{"compound": "Sn₄VSe₁₀", "space_group": "C2/m", "system": "2D sheet, 1-layer slab", "method": "r2SCAN+D3(BJ)", "electronic DOS in a window of about ±0.2 eV centered on the Fermi energy [states/eV per atom]": 0.134, "spin polarization around the Fermi energy [%]": 86.18, "largest atomic spin magnetic moment [Bohr magnetons]": 1.268}
{"compound": "Ta₂Y₂C₃", "space_group": "C2/m", "method": "HSE12s", "electronic DOS in a window of about ±0.2 eV centered on the Fermi energy [states/eV per atom]": 0.345}
{"compound": "AuZn4Ga", "space_group": "P4/mmm", "system": "(110) surface, 7.3 Å film", "method": "PBEsol", "remark": "doubtful", "electronic DOS in a window of about ±0.2 eV centered on the Fermi energy [states/eV per atom]": 0.243}
{"compound": "FePtCu2", "space_group": "P4mm", "method": "LDA", "electronic DOS in a window of about ±0.2 eV centered on the Fermi energy [states/eV per atom]": 0.642, "mean Fermi speed [10⁵ m/s]": 4.297, "spin polarization around the Fermi energy [%]": -41.54, "largest atomic spin magnetic moment [Bohr magnetons]": 2.541}
{"compound": "Mo₂TaCN₂ (112̄0)", "space_group": "P6̄m2", "system": "7.2 Å thick layer", "method": "HISS", "electronic DOS in a window of about ±0.2 eV centered on the Fermi energy [states/eV per atom]": 0.358}
{"compound": "VSn3S3Se5", "space_group": "Pm", "system": "sheet, 2 layers", "method": "rVV10", "electronic DOS in a window of about ±0.2 eV centered on the Fermi energy [states/eV per atom]": 0.288, "spin polarization around the Fermi energy [%]": 56.22, "largest atomic spin magnetic moment [Bohr magnetons]": 0.881}
{"compound": "Sc5C", "space_group": "R-3m", "system": "(11-20) surface, 6.5 Å film", "method": "r2SCAN", "electronic DOS in a window of about ±0.2 eV centered on the Fermi energy [states/eV per atom]": 1.327}
{"compound": "ZrMoTe4", "space_group": "Cm", "method": "HSE06", "electronic DOS in a window of about ±0.2 eV centered on the Fermi energy [states/eV per atom]": 0.280}
{"compound": "La₇Sr (100)", "space_group": "Immm", "system": "7.4 Å thick layer", "method": "PBEsol", "remark": "doubtful", "electronic DOS in a window of about ±0.2 eV centered on the Fermi energy [states/eV per atom]": 1.545}
{"compound": "Ti₃C₂N (010)", "space_group": "Immm", "system": "6.4 Å thick layer", "method": "LDA", "electronic DOS in a window of about ±0.2 eV centered on the Fermi energy [states/eV per atom]": 0.276}
{"compound": "ZnPdNbTi", "space_group": "P4mm", "method": "PBEsol", "electronic DOS in a window of about ±0.2 eV centered on the Fermi energy [states/eV per atom]": 0.853, "mean Fermi speed [10⁵ m/s]": 2.493, "shear modulus (VRH average) [GPa]": 44.86, "aggregate Young's modulus Y (VRH) [GPa]": 123.1, "second-order elastic constant C11 [GPa]": 241.0, "second-order elastic constant C12 [GPa]": 107.6}
{"compound": "Rh₂CrTe₄ (110)", "space_group": "C2/m", "system": "3.8 Å thick layer", "method": "PBEsol", "electronic DOS in a window of about ±0.2 eV centered on the Fermi energy [states/eV per atom]": 0.565, "spin polarization around the Fermi energy [%]": 2.28, "largest atomic spin magnetic moment [Bohr magnetons]": 3.167}